Computed values

Sn3Si2CGe4 (space group Imm2) was studied in PBEsol, where its formation energy equals 0.2 eV per atom.

Experiment gives GaP (F-43m) a formation enthalpy of -102.5 kJ/mol, or -0.5312 eV/atom (zincblende, 300 K). Within MS2, zinc-blende gallium phosphide (remark: doubtful: it includes the strain energy of another functional's geometry) is found to have a formation energy of -0.4 eV per atom.

InGaAl6As8 (space group Imm2) was studied in r2SCAN, where its formation energy equals -0.6 eV per atom.

Within PBE, a 2D form of Nb1 S8 Ta1 W2 is found to have a formation energy of -0.9 eV per atom.

Nd2SbO2 (space group I4/mmm) was studied in PBE, where its formation energy equals -2.6 eV per atom.

Within PBEsol, La4O2Se3S (space group Pmc21) is found to have a formation energy of -2.6 eV per atom.

A 2D form of α-titanium nitride iodide (space group No. 59) (1 layer) was studied in r2SCAN (remark: doubtful: it includes the strain energy of another functional's geometry), where its formation energy equals -1.4 eV per atom.

Ag4 Se1 Te1 (space group No. 7) was studied in PET-MAD-S 1.6 (machine-learned potential) (remark: doubtful), where its formation energy equals -0.1 eV per atom.

Within r2SCAN, Ti2HfCN2 (space group I4/mmm) is found to have a formation energy of -1.6 eV per atom.

Ga2 Se1 Te1 (space group No. 160) was studied in LDA (remark: doubtful: it includes the strain energy of another functional's geometry), where its formation energy equals -0.4 eV per atom.

Within PET-OMAD-S (machine-learned potential), Sn4 Ti1 W1 (space group No. 43) is found to have a formation energy of -0.1 eV per atom.

Au2 Mn1 (space group No. 139) was studied in SevenNet-l3i5 (machine-learned potential), where its formation energy equals -0.1 eV per atom.

As1 Ga1 In1 P1 (space group No. 8) was studied in optB88-vdW (remark: doubtful: it includes the strain energy of another functional's geometry), where its formation energy equals -0.2 eV per atom.

Within PBE+D3, In2Al3As3P2 (space group Imm2) (remark: doubtful: it includes the strain energy of another functional's geometry) is found to have a formation energy of -0.4 eV per atom.

Within SevenNet-0 (machine-learned potential), B1 C2 Hg3 Ru9 (space group No. 164) is found to have a formation energy of 0.4 eV per atom.

Within PET-OMat-S (machine-learned potential), NaLi5ZnGa2 (space group Cm) (remark: doubtful) is found to have a formation energy of -0.1 eV per atom.